At the r2SCAN with a full core hole level, an O atom (neighbours Ga at 2.00 Å (which has 6 O), Ga at 2.01 Å (5 O), In at 2.09 Å (4 O), In at 2.36 Å (6 O)) in amorphous In-Ga-O with In:Ga = 1:1 (quenched, defect-free, sample ID 6, 1 eV broadening applied, energy calibrant: measured ZnO peak) (remark: not checked against measurements; a learned potential made the glass) shows an oxygen K-edge photoabsorption cross section at peak 1 of 2 of 1.00 Mb and an O K-edge absorption cross section at the 2nd of 2 peaks of 1.00 Mb. According to r2SCAN with half a core hole, an O atom (of a hydroxyl; neighbours In at 2.10 Å (which has 6 O), Zn at 2.11 Å (4 O), Zn at 2.43 Å (5 O); H at 0.968 Å; 0.97 Å from the defect) at interstitial H (charge +1; as a hydroxyl; nearest metals Zn at 2.5 Å, In at 2.6 Å, Zn at 2.6 Å, Zn at 2.6 Å and In at 3.0 Å) in amorphous In-Zn oxide (In:Zn = 1:2) (1 eV broadening, energy scale calibrated to ZnO's measured peak) (remark: not checked against measurements; a learned potential made the glass; includes a lasting rearrangement of the glass) has an oxygen K-edge photoabsorption cross section at peak 1 of 3 of 1.27 Mb, an O K-edge absorption cross section at the 2nd of 3 peaks of 0.89 Mb and a σ_abs at the 3rd of 3 O K-edge peaks of 0.79 Mb. According to r2SCAN with half a core hole, the mean spectrum of 8 random O atoms in amorphous InGaZnO4 of low density (5.53 g/cm³) (defect-free, quenched sample 6, 1 eV broadening, energy scale calibrated to ZnO's measured peak) (remark: not checked against measurements; a learned potential made the glass) has a σ_peak of the O K-edge absorption (single peak) of 1.02 Mb. According to r2SCAN with half a core hole, an O atom (neighbours Ga at 1.84 Å (which has 4 O), Ga at 1.90 Å (5 O), Ga at 2.01 Å (5 O)) in Ga2O3 in the amorphous phase (quenched, defect-free, sample ID 7, 1 eV broadening applied, energy calibrant: measured ZnO peak) (remark: not checked against measurements; a learned potential made the glass) has an oxygen K-edge photoabsorption cross section at peak 1 of 4 of 0.98 Mb, an O K-edge absorption cross section at the 2nd of 4 peaks of 0.82 Mb, a σ_abs at the 3rd of 4 O K-edge peaks of 1.13 Mb and an oxygen K-edge X-ray absorption cross section at peak 4 of 4 of 0.63 Mb. At the r2SCAN with a full core hole level, an O atom (neighbours Ga at 1.83 Å (which has 4 O), Zn at 1.90 Å (3 O), Zn at 1.96 Å (4 O)) in amorphous Ga-Zn-O with Ga:Zn = 1:1 (quenched, defect-free, sample ID 5, 1 eV broadening applied, energy calibrant: measured ZnO peak) (remark: not checked against measurements; a learned potential made the glass) shows an oxygen K-edge photoabsorption cross section at peak 1 of 3 of 1.01 Mb, an O K-edge absorption cross section at the 2nd of 3 peaks of 0.97 Mb and a σ_abs at the 3rd of 3 O K-edge peaks of 0.38 Mb. According to LAK with a full core hole on r2SCAN geometries, an O atom (neighbours Ga at 1.83 Å (which has 5 O), In at 2.07 Å (5 O), In at 2.13 Å (6 O)) in non-crystalline In–Ga–Zn oxide with [In]:[Ga]:[Zn] = 3:2:1 (quenched, defect-free, sample ID 7, 1 eV broadening applied, energy calibrant: measured ZnO peak) (remark: not checked against measurements; a learned potential made the glass) has an oxygen K-edge photoabsorption cross section at peak 1 of 3 of 0.72 Mb, an O K-edge absorption cross section at the 2nd of 3 peaks of 0.82 Mb and a σ_abs at the 3rd of 3 O K-edge peaks of 0.45 Mb. At the r2SCAN with half a core hole level, an O atom (neighbours Zn at 1.85 Å (which has 3 O), Zn at 1.89 Å (4 O), Zn at 1.89 Å (4 O); 3.74 Å from the defect) at an O vacancy (charge 0; the missing O was bonded to 1 In and 3 Zn; nearest metals Zn at 1.8 Å, Zn at 1.9 Å, In at 2.2 Å, Zn at 2.8 Å and Zn at 3.4 Å) in amorphous In-Zn-O with In:Zn = 1:3 (1 eV line broadening, absolute energy scale set by the measured peak of ZnO) (remark: not checked against measurements; a learned potential made the glass) shows an oxygen K-edge photoabsorption cross section at peak 1 of 4 of 0.91 Mb, an O K-edge absorption cross section at the 2nd of 4 peaks of 1.26 Mb, a σ_abs at the 3rd of 4 O K-edge peaks of 0.65 Mb and an oxygen K-edge X-ray absorption cross section at peak 4 of 4 of 0.48 Mb. At the r2SCAN with a full core hole level, an O atom (neighbours Ga at 1.85 Å (which has 4 O), In at 2.09 Å (5 O), In at 2.14 Å (5 O)) in amorphous In-Ga-Zn oxide (In:Ga:Zn = 2:3:1) (defect-free, quenched sample 7, 1 eV broadening, energy scale calibrated to ZnO's measured peak) (remark: not checked against measurements; a learned potential made the glass) shows an oxygen K-edge photoabsorption cross section at peak 1 of 5 of 0.93 Mb, an O K-edge absorption cross section at the 2nd of 5 peaks of 0.68 Mb, a σ_abs at the 3rd of 5 O K-edge peaks of 0.75 Mb, an oxygen K-edge X-ray absorption cross section at peak 4 of 5 of 0.44 Mb and an oxygen K-edge X-ray absorption cross section at peak 5 of 5 of 0.40 Mb. At the r2SCAN with a full core hole level, an O atom (of a hydroxyl; neighbours In at 2.07 Å (which has 5 O), In at 2.30 Å (6 O), In at 2.47 Å (6 O); H at 1.010 Å; 1.01 Å from the defect) at interstitial H (charge +1; as a hydroxyl; nearest metals In at 2.6 Å, Zn at 2.6 Å, In at 2.6 Å, In at 2.7 Å and In at 3.2 Å) in amorphous In-Zn-O with In:Zn = 1:1 (1 eV line broadening, absolute energy scale set by the measured peak of ZnO) (remark: not checked against measurements; a learned potential made the glass) shows an oxygen K-edge photoabsorption cross section at peak 1 of 3 of 0.79 Mb, an O K-edge absorption cross section at the 2nd of 3 peaks of 1.15 Mb and a σ_abs at the 3rd of 3 O K-edge peaks of 0.89 Mb. At the r2SCAN with half a core hole level, an O atom (neighbours Ga at 1.85 Å (which has 5 O), In at 2.11 Å (6 O), In at 2.21 Å (7 O), In at 2.26 Å (5 O)) in amorphous In-Ga-O with In:Ga = 3:1 (quenched, defect-free, sample ID 8, 1 eV broadening applied, energy calibrant: measured ZnO peak) (remark: not checked against measurements; a learned potential made the glass) shows an oxygen K-edge photoabsorption cross section at peak 1 of 3 of 0.94 Mb, an O K-edge absorption cross section at the 2nd of 3 peaks of 1.04 Mb and a σ_abs at the 3rd of 3 O K-edge peaks of 0.89 Mb. According to r2SCAN with half a core hole, the mean spectrum of 8 random O atoms in amorphous In-Ga-O with In:Ga = 1:2 (quenched, defect-free, sample ID 8, 1 eV broadening applied, energy calibrant: measured ZnO peak) (remark: not checked against measurements; a learned potential made the glass) has a σ_peak of the O K-edge absorption (single peak) of 1.09 Mb. At the r2SCAN with a full core hole level, an O atom (neighbours Ga at 1.87 Å (which has 5 O), Ga at 1.95 Å (6 O), Ga at 1.98 Å (5 O), Ga at 2.34 Å (4 O); 3.74 Å from the defect) at an O vacancy (charge 0; the missing O was bonded to 3 Ga; nearest metals Ga at 1.5 Å, Ga at 1.6 Å, Ga at 2.2 Å, Ga at 3.1 Å and Zn at 3.5 Å) in amorphous Ga-Zn oxide (Ga:Zn = 5:1) (1 eV broadening, energy scale calibrated to ZnO's measured peak) (remark: not checked against measurements; a learned potential made the glass) shows an oxygen K-edge photoabsorption cross section at peak 1 of 3 of 1.34 Mb, an O K-edge absorption cross section at the 2nd of 3 peaks of 0.81 Mb and a σ_abs at the 3rd of 3 O K-edge peaks of 0.44 Mb.